Q: What does ensemble Monte Carlo (on r2SCAN's valleys corrected by HSE06) give for ordered Sc₀.₂Ga₀.₈N (space group #36) (bands: hse06, direction: fastest, kelvin: 300, field: 100, length: 50)?
A: The mean velocity of electrons over their first 50 nm at 100 kV/cm is 1.73 10⁷ cm/s and the electron mobility along the field by Monte Carlo is 1000 cm²/(V s).